{"compound": "Pt4S2SeTe5", "space_group": "P3m1", "method": "HSEsol", "calculated bandgap energy [eV]": 0.0}